Crystal; Space group; Case; Method; Remark; Work function Φ [eV]
PtNi4Cu4; I4/mmm; (100) surface, 11.4 Å film; HSE06; doubtful: a missing or small moment may come from starting with too little spin, or none; 4.32